compound	symmetry	case	theory	remark	result	lab value
orthorhombic MoTaC2	Imm2	(100) surface, 4.4 Å thick layer	DFT-PBEsol	-	mean distance to the closest neighbouring atom 2.074 angstrom; film thickness t from the outermost nuclear positions 2.792 angstrom; shortest nearest-neighbor distance 2.001 angstrom	-
monoclinic Al2GaScN4	Pm	zirconium at the scandium position (Zr(Sc)), biaxial ε∥ = +3% in (010) ∥ {11-20}_hex of the parent lattice, 1 of every 4	DFT-PBEsol	-	net spin magnetization integrated over the cell 0.926 μ_B; maximum spin magnetic moment on a single atom 0.141 μ_B	-
ZrSSe	P3m1	-	rSCAN	doubtful: it includes the strain energy of another functional's geometry	enthalpy of formation -1.69 eV/atom	-
triclinic Al3GaMg2O8	P1	neutral magnesium vacancy defect (Vac(Mg)) (site 2 of 2), 28 atoms/cell	r²SCAN+D4	-	net spin magnetization integrated over the cell 2 μ_B; maximum spin magnetic moment on a single atom 0.517 μ_B	-
tetragonal Ni2BaP4	-	-	DFT-PBEsol	-	cell length a 6.509 angstrom; unit cell dimension c 5.707 angstrom	-
tetragonal diiron arsenide	-	(100) surface, 7.3 Å thick layer	DFT-PBE	-	γ_surf 1.34 J m⁻²	-
AlPd	-	(110) surface slab, thickness ~9 Å, Mg replacing the outermost Al atoms	DFT-PBE	-	DOS within ~0.2 eV of EF 0.334 states/eV per atom	-
tetragonal zirconium dioxide	-	(101) surface, 8.8 Å thick layer	DFT-PBEsol	-	γ_surf 1.16 J m⁻²	ZrO2 (tetragonal, P42/nmc): mean surface energy 0.9 J/m² (nanostructure, surface enthalpy, nanocrystalline samples, area from XRD crystallite size, oxide melt solution calorimetry)
Ir2PdNiSi3Ge	Pm	-	DFT-PBEsol	-	DOS within ~0.4 eV of EF 0.268 states/eV per atom; excess enthalpy over a mechanical mixture of Pm Ir2PdNiSi4 and Pm Ir2PdNiGe4 16.05 meV atom⁻¹	-
wurtzite CdS	P63mc	(11-20) surface, 8.4 Å film	DFT-HSE06	-	electron affinity (EA) 3.95 eV	CdS (P63mc): electron affinity 4.5 eV
monoclinic Al5AsSb4	Cm	-	DFT-r2SCAN	-	D_calc 4.118 g cm⁻³; mean distance to the closest neighbouring atom 2.594 angstrom; cell length a 14.25 angstrom; unit cell dimension b 4.304 angstrom; unit cell dimension c 10.53 angstrom; interaxial angle β in the conventional cell 119.6 deg	-
zinc-blende SiGe	-	-	DFT-HSE06	-	computed Eg 1.13 eV	Si0.5Ge0.5 (alloy, amorphous): optical gap 1.43 eV (film, hydrogenated a-Si,Ge:H, about 50 at.% Ge, magnetron sputtered, Tauc plot)
BiTeCl	P63mc	sheet, 3 layers	PBE+D3(BJ)	doubtful	ionization energy 6.85 eV	-
monoclinic InCu2ScO4	C2/m	-	PBE+U	doubtful	harmonic mean of the directional hole effective masses 2.831 m_e	-
Mn	P4132	(001) surface, 5.9 Å film	DFT (LDA)	doubtful	γ_surf 3.89 J m⁻²	-
tetragonal Al2PtCo	P4/mmm	(110) surface, 4.2 Å thick layer	DFT-PBE	-	vacuum work function 4.92 eV	-
tetragonal La2Sb	I4/mmm	neutral hydrogen at an interstitial site (H(i)), 30 atoms/cell	DFT-PBEsol	-	maximum host-atom displacement Δr_max 0.113 angstrom	-
ZrGeO4	Cmmm	-	DFT-PBEsol	-	compression modulus 218 GPa	ZrGeO4 (I41/a): bulk modulus 238 GPa
cubic BiPbAu4	F-43m	-	DFT-PBE	-	cell length a 8.102 angstrom	-
rhombohedral PbCaF4	R-3m	neutral calcium vacancy defect (Vac(Ca)), biaxial ε∥ = -1% in (0001) ({111} in cubic indices), 24 atoms/cell, μi from the pure elements	DFT-PBE	-	E_form 11.28 eV	-
tetragonal In5PAs4	I-4m2	-	DFT-PBEsol	-	C44 36.45 GPa; ν (Hill average) 0.295; Vickers hardness (empirical model) 4.135 GPa; speed of sound (longitudinal, polycrystalline) 4.164 km s⁻¹; polycrystalline transverse sound velocity 2.245 km s⁻¹; Debye temperature from elastic constants 246.7 K	-
trigonal MgCdTe2	P3m1	(11-20) surface, 7.0 Å thick layer	DFT-r2SCAN	doubtful: it includes the strain energy of another functional's geometry	γ_surf 0.32 J m⁻²	-
GaCsS2-mC16	-	-	PET-OMat-S+D3(BJ) (machine-learned potential)	-	enthalpy of formation -1.16 eV/atom	-
trigonal Sn4S5Se3	P3m1	nanosheet, 2-layer stack	DFT (LDA)	doubtful	electron affinity (EA) 5.48 eV	-